DFT results

With r2SCAN+U, we obtain for monoclinic Mg2CoNb2O8 (C2/c) a density of 4.86 g/cm³ and an energy above competing phases of 15 meV/atom.

Calculations on CrB-type strontium monogermanide (Cmcm) with r²SCAN yield a density of 4.62 g/cm³, an energy above competing phases of -47 meV/atom, a cohesive energy of 3.56 eV/atom and a states at Fermi level of 0.26 per eV per atom.

With r2SCAN+rVV10, we obtain for orthorhombic Cs3HgI5 (Pbca) a density of 4.78 g/cm³, an energy above competing phases of -2 meV/atom and a cohesive energy of 2.48 eV/atom.

Calculations on Zr3Os (I-42m) with r²SCAN yield a density of 9.26 g/cm³, an energy above competing phases of 16 meV/atom, a cohesive energy of 6.59 eV/atom and a states at Fermi level of 1.20 per eV per atom.

With r2SCAN+rVV10, we obtain for In4As3Se (I-42m) a density of 5.37 g/cm³, an energy above competing phases of 104 meV/atom, a cohesive energy of 3.14 eV/atom and a states at Fermi level of 0.27 per eV per atom.

With r2SCAN+rVV10, we obtain for monoclinic Dy4MgS7 (C2/m) a density of 5.65 g/cm³ and an energy above competing phases of 38 meV/atom.

Calculations on LaCu3 (Cmcm) with r²SCAN yield a density of 7.79 g/cm³, an energy above competing phases of 25 meV/atom, a cohesive energy of 4.04 eV/atom and a states at Fermi level of 0.47 per eV per atom.

Calculations on WO3 (P21/c) with r²SCAN yield a density of 7.25 g/cm³, an energy above competing phases of -49 meV/atom and a cohesive energy of 6.44 eV/atom. Experiment gives WO3 (triclinic, P-1) a density of 7.27 g/cm³ and a cohesive energy of 6.3084 eV per atom (0 K).